Calculated properties

At the r2SCAN+rVV10 level, delafossite CuAlO2 (R-3m) shows a density of 5.18 g/cm³, an energy above competing phases of -20 meV/atom and a cohesive energy of 5.72 eV/atom. Experiment gives CuAlO2 (R-3m) a density of 5.104 g/cm³ (rhombohedral, X-ray). At the r2SCAN+rVV10 level, yttrium tribromide (P6₃/m) shows a density of 4.52 g/cm³, an energy above competing phases of 33 meV/atom and a cohesive energy of 4.30 eV/atom. Experiment gives YBr3 (FeCl3 type, R-3) a density of 3.95 g/cm³. Experiment gives YBr3 (R-3) a cohesive energy of 4.12 eV per atom (heats of formation). At the r2SCAN+rVV10 level, TaBr2F2 (Cmmm) shows a density of 5.94 g/cm³, an energy above competing phases of 59 meV/atom and a cohesive energy of 4.73 eV/atom. At the r2SCAN+rVV10 level, RbBiSe₂ (R3̄m) shows a density of 5.94 g/cm³, an energy above competing phases of -43 meV/atom and a cohesive energy of 3.11 eV/atom.